Computed values

1. H [Pa-3], at 3 GPa: PBEsol+D3 (remark: doubtful: the pseudopotential, basis or grid may have caused an error) average volume per atom 6.0 Å3/atom